Computed values

When hydrogen interstitial defect in a-In-Zn-O, In/Zn = 2/1 (+1 charge state, OH with O bonded to In×3 (2.25/2.29/2.30 Å), d(H···O) = 1.97 Å to the next O) is calculated with r²SCAN (remark: a learned potential made the glass; this method's wavenumbers just missed their lab check), the harmonic O-H stretching frequency is 3400 1/cm, the interatomic distance of the O–H bond is 0.983 angstrom and the Bader charge on H is 0.58 e.

We ran r²SCAN on the 60 Zn atoms in amorphous indium-zinc oxide (1:5 In:Zn) (quenched, defect-free, sample ID 1) (remark: such values missed their lab check; a learned potential made the glass) and found that its mean absolute C_Q(⁶⁷Zn) (all sites) is 20.2 MHz, its ⁶⁷Zn QCC C_Q (mean magnitude over the 53 atoms with oxygen coordination number 4) is 20.6 MHz and its ⁶⁷Zn QCC C_Q (mean magnitude over the 7 atoms with oxygen coordination number 5) is 17.5 MHz.

When the band of the Si-H stretch of SiH bonded to three Si (one mode per cell) at the reacting site after the step Si2H6(g) → Si2H5* + H* (at the two atoms of one dimer (bare Si and bare Si)) on bare Si(001)-2×1 (simulation cell of 2.4 nm²) is calculated with r2SCAN+rVV10 (remark: not checked against measurements; this method's intensities are noisy on Si and Ge, and weak ones by twofold or more; the product may have lower forms), the integrated IR absorption intensity per cell, polarised along the surface normal is 8.8 km/mol.

We ran r2SCAN-D4/SMD//B3LYP-D4 with no outer waters on the aqueous conversion of [In(NH2OH)3(H2O)3]³⁺ (octahedral, singlet, ligand bound by 3 O on N, protonated at amine N ×3) to [In(NH2OH)3(H2O)4]³⁺ (pentagonal bipyramidal, singlet, ligand bound by 3 O on N, protonated at amine N ×3) (balanced by liquid water; ligand, in any protonation state: hydroxylamine) (remark: not checked against measurements) and found that its standard-state Gibbs free energy change (25 °C) is 12.6 kJ/mol.

We ran r²SCAN on an O atom (neighbours Ga at 1.91 Å (which has 3 O), Ga at 1.99 Å (5 O), Zn at 2.04 Å (4 O), Zn at 2.09 Å (4 O); 2.94 Å from the defect) at an O vacancy (charge +1; the missing O was bonded to 2 Ga and 1 Zn; nearest metals Ga at 1.8 Å, Zn at 2.0 Å, Ga at 2.6 Å, Ga at 3.0 Å and Zn at 3.5 Å) in amorphous InGaZnO₄ generated with a cooling rate of 3 K/ps (remark: not checked against measurements; a learned potential made the glass; this form is never the stable one in HSE06) and found that its isotropic hyperfine interaction constant of the ¹⁷O nucleus is -47.5 MHz, its oxygen-17 principal hyperfine parameter A of smallest magnitude is -39.1 MHz, its oxygen-17 principal hyperfine parameter A of intermediate magnitude is -39.3 MHz and its largest-magnitude principal component of the oxygen-17 hyperfine interaction is -64.2 MHz.

We ran ωB97M-V/C-PCM//B3LYP-D4 with no outer waters on the aqueous equilibrium [SiO(OH)3]⁻ + C6H8O7 ⇌ [Si(C6H6O7)(OH)3]⁻ + H2O (ligand, in any protonation state: citrate) (remark: not checked against measurements, and ωB97M-V/SMD's mean absolute error on binding constants is 8.1 log units) and found that its log K at 25 °C is 13.5.

We ran PBE0-D3(BJ) on the gas-phase reaction Si2Cl6 + H2O → Si(SiCl3)Cl2(OH) + HCl (remark: not checked against measurements; the barrier from the reactants' complex may be much higher) and found that its ΔH‡ (298 K), one step, relative to separated reactants is 58.5 kJ/mol and its entropy of activation at 298 K and 1 bar (elementary step, from separated reactants) is -147 J/(mol K).

When the aqueous oxidation of the Si-Si bond of SiF-Si across the dimer of a nine-atom cage cut from Si(100) and capped with H (a cluster model of silicon) by HO2⁻ (with 3 extra water molecules treated explicitly, 1 mol L⁻¹ etchant, oxidation via a multistep mechanism) is calculated with ωB97M-V/C-PCM//B3LYP-D4 (remark: this method missed its lab check), the product-complex free energy at 25 °C, referenced to the free reactants is -530.2 kJ/mol.

We ran RPBE on a C-for-Si substitution in titanium silicide (TiSi₂) (space group Fddd) (axes labelled so that c > b > a) (remark: not checked against measurements) and found that its defect formation energy relative to the lowest-energy C site at the Ti-rich limit where a native defect becomes spontaneous is 0.30 eV, its defect formation energy relative to the lowest-energy C site at the Si-rich limit where a native defect becomes spontaneous is 1.99 eV and its formation energy above that of the most favorable C site, for chemical potentials at the middle of their allowed range is 1.14 eV.

When a surface O atom (bonded to 3 Zr, and to Si of the adsorbate; 0.7 Å below the adsorbate-free surface's top heavy atom) beside reacted SiH2Cl2 (split into SiH2 (on O) and 2 × Cl (on Zr)) on hydroxylated monoclinic ZrO₂ (-111) facet with 4.5 μ-OH groups per nm² (adsorbate coverage of 0.75 per nm²) is calculated with PBEsol ΔSCF on r2SCAN+rVV10 geometries (remark: its lab check passed, but had no case like this; other products may be lower), the oxygen 1s ionisation energy referred to the adsorbate-free surface's vacuum level after calibration against a single measured line is 535.75 eV and the O 1s core-level shift with respect to the substrate line is 0.93 eV.

We ran r²SCAN on a vanadium-for-Al substitution in corundum (Al₂O₃) and found that its vanadium Bader net charge at a total defect charge of +2 is 2.39 e, its vanadium Bader net charge at a total defect charge of +1 is 2.21 e, its vanadium Bader net charge at a total defect charge of 0 is 1.92 e and its vanadium Bader net charge at a total defect charge of -1 is 1.46 e.

When the initial uptake of tetrakis(dimethylamido)hafnium after the inhibitor (dimethylamino)trimethylsilane (100 Pa; a full layer wherever it stays) on bare W(110) versus bare amorphous Al2O3 (precursor at 10 Pa) is calculated with transition-state theory on r2SCAN+rVV10 (no better than guessing on published processes) (remark: this method missed its lab check on sticking probabilities; first steps on ideal surfaces, not a film's selectivity; one patch of a glass that a learned potential made; the limits are for a further step that takes 1 s or no time; this approach missed its lab check on selectivity; uptake on W(110) may be too high; uptake on bare Al2O3 may be too high), the lower limit of log10 of the uptake rate on W(110) over that on bare Al2O3 (250 °C) is -1.6, the lower limit of log10 of the uptake rate on W(110) over that on bare Al2O3 (350 °C) is -1.7, the upper limit of log10 of the uptake rate on W(110) over that on bare Al2O3 (250 °C) is 1.5 and the upper limit of log10 of the uptake rate on W(110) over that on bare Al2O3 (350 °C) is 3.0.

When a Zn atom (bonded to 4 O; 2.71 Å from the defect) at interstitial H (charge -1; as a hydroxyl; nearest metals In at 2.6 Å, Zn at 2.7 Å, In at 2.8 Å, Zn at 2.8 Å and Zn at 2.9 Å) in amorphous indium-zinc oxide (1:2 In:Zn) is calculated with r²SCAN (remark: such values missed their lab check; a learned potential made the glass; metals trap two of the electrons, and in HSE06 such forms are almost never as stable as charge +1; includes a lasting rearrangement of the glass), the C_Q (e²qQ/h) of ⁶⁷Zn is 7.3 MHz and the asymmetry parameter η of the electric field gradient tensor is 0.45.

We ran PBE0-D3(BJ)//ωB97X-D3(BJ) on the gas-phase dissociative ionization e⁻ + SnOCl2 → SnOCl + Cl⁺ + 2 e⁻ (remark: not checked against measurements) and found that its thermodynamic threshold energy at 0 K is 15.72 eV.

When the reaction InCl3(py)2* + 3 H* (on O) → In vacancy holding 3 H + InCl3(py)2(g) (py = pyridine) at a top In atom (originally bonded to 5 O) on clean In₂O₃(111) slab with the bixbyite structure (cell area 1.78 nm²) is calculated with r2SCAN+rVV10 (remark: not checked against measurements; a state may be metastable), the desorption energy (E_des) of the etch product is 3.02 eV.

We ran HSE06 (partly with r2SCAN force constants) + T-matrix and Boltzmann transport on a substitutional Sn atom in diamond (C) (N_defect = 1E+20 cm-3, zero defect charge) (remark: the same calculation in r2SCAN missed its lab check; from a small supercell, whose images affect the defect strongly) and found that its thermal conductivity (lattice part, 200 K) is 685 W/(m·K), its thermal conductivity (lattice part, 400 K) is 473 W/(m·K) and its thermal conductivity (lattice part, 600 K) is 434 W/(m·K).

When an O vacancy near the interface of HfO2/SiO2 on Si(110) (1.0 Å into the amorphous SiO2 from interface 2, the first interface of SiO2 with HfO2, at a site bonded to 2 Hf + 1 Si) is calculated with HISS (remark: one site in one model; includes a wider rearrangement of the stack; the same calculation in HSE06 missed its lab check), the (+2/0) charge transition level above the Si VBM is 0.15 eV.

When an O atom (neighbours Ga at 1.80 Å (which has 4 O), In at 2.12 Å (4 O), Zn at 2.17 Å (4 O), Zn at 2.32 Å (4 O); 2.92 Å from the defect) at an O vacancy (charge +1; the missing O was bonded to 1 In and 2 Zn; nearest metals Zn at 2.0 Å, Zn at 2.3 Å, In at 2.3 Å, Ga at 3.3 Å and Ga at 3.5 Å) in amorphous In-Ga-Zn-O (In:Ga:Zn = 1:1:2) is calculated with LAK on r2SCAN geometries (remark: a learned potential made the glass; it may ionize in a larger cell; this form is never the stable one in HSE06), the site-projected s spin magnetisation (PAW sphere) is 0.006 electrons and the p-projected spin density integrated over the atomic PAW sphere is 0.050 electrons.

When the surface reaction TiCpCl3(ads) + AlH(CH₃)₂(ads) → TiCpCl2(ads) + AlH(CH₃)₂Cl(ads) on Al-terminated γ-TiAl(110) is calculated with harmonic transition-state theory on RPBE//rev-vdW-DF2 (remark: may include the slab's own magnetism; DFT didn't follow the whole path), the log10 of the forward rate constant in site⁻¹ s⁻¹ at 200 °C and unit coverages is 4.2, the log10 of the forward rate constant in site⁻¹ s⁻¹ at 300 °C and unit coverages is 5.5 and the log10 of the forward rate constant in site⁻¹ s⁻¹ at 400 °C and unit coverages is 6.4.

When S on O's site in cubic Sc2O3 (space group Ia-3) (with the pure elements as reservoirs) is calculated with HSE (remark: not checked against measurements), the energy of defect formation with the Fermi level at the gap centre is 4.64 eV, the favored charge state for the Fermi level at the gap center is 0.00 e, the formation energy E_f of the defect with charge +4 for a Fermi level at the top of the valence band is -2.59 eV, the formation energy E_f of the defect with charge +2 for a Fermi level at the top of the valence band is 0.57 eV and the formation energy E_f of the defect with charge 0 for a Fermi level at the top of the valence band is 4.64 eV.

When the gas-phase reaction BH2Et → BHEt + H is calculated with a collision-limit estimate on r2SCAN-D4//PBE0-D3(BJ) (remark: not checked against measurements), the upper bound on log10(k∞/s⁻¹) at 200 °C is -28.9, the upper bound on log10(k∞/s⁻¹) at 300 °C is -20.9 and the upper bound on log10(k∞/s⁻¹) at 400 °C is -15.3.

When the ligand transfer F* + Al(CH3)3 → CH3* + AlF(CH3)2, which hands CH3 to a top Ca atom (originally bonded to 7 F) on CaF₂ (111) (cell area 1.52 nm²) is calculated with ωB97M-V//r2SCAN+rVV10 (remark: not checked against measurements), the initial-state adsorption energy E_ads (negative values indicate binding) is -1.50 eV.

We ran r2SCAN+rVV10//rev-vdW-DF2 on the reaction MoHCp(CO)* → MoH(CO)* + (Cp)* on Mo(110) (remark: the same calculation in rev-vdW-DF2 missed its lab check; the barrier may be too low, as DFT didn't follow the whole path; a much lower path may exist) and found that its activation energy from the adsorbed reactant is 1.64 eV.

We ran LDA + Kubo-Greenwood on PBEsol geometries on randomly located carbon interstitial defects (C_i) in nickel silicide (NiSi₂) (space group Fm-3m) (mean over directions with stationary atoms, 2.9 defects for every 100 sites of the host lattice) (remark: not checked against measurements; over 15% unsure, as the sampled cells differ; many defects may have changed form on relaxing) and found that its residual (zero-temperature) resistivity is 63.5 uOhm cm and its residual electrical resistivity normalized by defect concentration is 22 μΩ cm per % of sites.